PBEsol + dilute-defect thermodynamics gives orthorhombic TiSi2 in Cmcm, orthorhombic (0.2 at.% excess Ti) (remark: the same calculation in r2SCAN missed its lab check on diffusion in compounds) an effective activation energy for diffusion via Si vacancies along the b axis at 300 °C (formation + migration) of 1.99 eV and an effective Arrhenius activation energy at 300 °C for interstitial diffusion of Si along [010], defect formation included of 6.55 eV. DFT-HSE06 gives Co at an interstitial site (Co_i) in 4H-SiC in P6_3mc, hexagonal (net spin 2 μB at charge +1 and 1 μB at charge 0, in a metastable form at charge +1) (remark: one charge is never the lowest (negative U)) a transition level ε(0/+1) measured from the VBM of 1.54 eV and a donor ionization energy (0/+1) of 1.61 eV. transition-state theory on RPBE predicts that a single H adatom on Co(0001) (remark: the same calculation in r2SCAN+rVV10 missed its lab check on barriers) has a rate constant k_hop(25 °C) per path, easiest direction of 3.9e+10 s⁻¹, a rate constant k_hop(100 °C) per path, easiest direction of 1.3e+11 s⁻¹ and a rate constant k_hop(250 °C) per path, easiest direction of 5.3e+11 s⁻¹. r²SCAN+rVV10 gives the reaction SiH2I2 → SiH2I* + I* at a full inhibitor layer of aniline (bound by aniline → C6H6N* + ½ H2; 5.4 per nm²), less one molecule per cell, on bare Cu(111) (1.48 nm² cell) a TS bond length of the reacting Si–I pair of 2.57 Å, a TS bond length of the reacting Si–Cu pair of 2.77 Å and a TS bond length of the reacting I–Cu pair of 2.71 Å. RPBE on r²SCAN geometries gives Zn on N's site in WN in Pm-3m (rich limits set by the pure elements or spontaneous vacancies, ignoring other compounds) (remark: not checked against measurements) a heat of solution of bulk zinc at the W-rich limit of 2.51 eV and a heat of solution of bulk zinc at the N-rich limit of 2.99 eV. ωB97M-V/SMD//B3LYP-D4 predicts that Si–Ge bond oxidation in Si(GeH3)2(OH)-GeH3 (SiGe cluster model) by aqueous H2O2 (3 further explicit waters, etchant at 1 mol/L, an alternative to the lowest path found, multistep oxidation) (remark: this method missed its lab check; ωB97M-V's barriers for Ge and SiGe are far above those from measured etch rates) has a Gibbs free energy of activation ΔG‡ at 25 °C for the greatest climb from the reactants or any previously reached minimum of 98.9 kJ/mol. DD-PBE0 on HSE06 geometries predicts that a defect pair of a vacant O site and Ge substituting for Al (Va_O–Ge_Al) in sapphire (Al2O3) (charge 0, spin 1/2, about C1 symmetry, nucleus: O with 3 Al at 1.84 to 1.97 Å and 1 Ge at 1.95 Å, 1.95 Å from the atom with the most spin) (remark: the sign means little, as η is near 1) has an e²qQ/h for ¹⁷O of 2.32 MHz. DFT-PBEsol gives interstitial W in C in Fd-3m (in the lowest form on its migration path) (remark: a rival form or path lies close; the same calculation in r2SCAN missed its lab check) a P_min (q = 0), lowest principal value of the elastic dipole tensor Pij (P > 0 for expansion) of 41.4 eV, a P2 (q = 0), elastic dipole tensor eigenvalue with P1 ≤ P2 ≤ P3 (positive for expansion) of 56.2 eV and a highest principal component of the elastic dipole tensor, P_max (charge state 0, positive for expansion of the host) of 100.0 eV. B2GP-PLYP-D3(BJ)//ωB97X-D3(BJ) gives the gas-phase electron-impact dissociative ionization e + BClBr → BBr⁺ + Cl + 2e (remark: not checked against measurements) a 0 K thermochemical limit for the reaction of 13.10 eV. DFT-PBEsol gives Y,Si-codoped t-HfO2 (P42/nmc) with 6.25% Y and 3.12% Si on the cation sublattice and 1.56% of O sites vacant for charge compensation (stress-free, one quasi-random Hf29Y2SiO63 cell) (remark: not checked against measurements) an ε∞ (mean) of 5.06. optB88-vdW//r²SCAN+rVV10 predicts that MoCl5 adsorbed on a full inhibitor layer of acetylacetone (enol) (bound by Hacac + OH* → C5H7O2* + H2O; 2.8 per nm²) on native oxide of Co metal (wurtzite CoO(0001) model, 5.7 bridging OH groups per nm²) (1.40 nm² cell) (remark: not checked against measurements; a surface atom is drawn up, over an unknown barrier; includes a rearrangement of the surface; its electronic state is in doubt; this method nearly closes the oxide's gap) has a molecular adsorption energy (negative if bound) of -3.29 eV. r²SCAN+rVV10 gives the reaction SiMe3Cl → SiMe3* + Cl* (SiMe3Cl = chlorotrimethylsilane) on pristine Ru(0001) (1.01 nm² cell) (remark: not checked against measurements) an energy of the adsorbed products relative to the separated reactants, with surface annealing of -2.29 eV. rev-vdW-DF2 predicts that Al3Ta(110)-Al surface carrying an atomic F adlayer (1.4 nm² cell) has a work function Φ at 0.7 nm⁻² of 4.14 eV, an average Bader charge per adsorbate at a coverage of 0.7 nm⁻² of -0.98 e, a work function Φ at 4.3 nm⁻² of 4.70 eV, an average Bader charge per adsorbate at a coverage of 4.3 nm⁻² of -0.97 e, a work function Φ at 6.5 nm⁻² of 4.97 eV and an average Bader charge per adsorbate at a coverage of 6.5 nm⁻² of -0.97 e. DFT-r2SCAN predicts that Hg substituting for Si (Hg_Si) in alpha-quartz SiO2 (net spin 1 μB at charge +1 and 0 μB at charge 0) (remark: it has rearranged away from the named sites; the same atoms are lower as another defect; such values missed their lab check) has an effective vibrational quantum ħΩ at charge +1 along the generalized coordinate Q between charge states +1 and 0 of 26 meV, an E(q = 0, Req of q = +1) − E(q = 0, Req of q = 0) of 0.72 eV, an electron–phonon coupling strength (Huang–Rhys factor) in charge state 0, from the geometry of charge state +1 of 15, an effective vibrational quantum ħΩ at charge 0 along the generalized coordinate Q between charge states +1 and 0 of 31 meV and an emission FWHM at 0 K for electron capture in charge state +1 of 0.55 eV. ωB97M-V//ωB97X-D3(BJ) gives gaseous CH2C(O)OH a ground-state multiplicity of 2. r²SCAN + Boltzmann transport with a constant mean free path predicts that hexagonal TiOsP in P-62m, hexagonal (r2SCAN structure) (remark: not checked against measurements) has a transverse Lorentz-force magnetoresistance Δρ/ρ (mean over three axes, B × MFP = 100 T nm) of 2.2 %, a transverse Lorentz-force magnetoresistance Δρ/ρ (mean over three axes, B × MFP = 1000 T nm) of 58 %, an orbital contribution to the longitudinal magnetoresistance at Bλ = 100 T nm, averaged over x, y and z of 1.1 % and an orbital contribution to the longitudinal magnetoresistance at Bλ = 1000 T nm, averaged over x, y and z of 27 %.